Computed values

Calculations on SnAs3 (Pmm2) with HSEsol yield a computed energy band gap of 0.00 eV.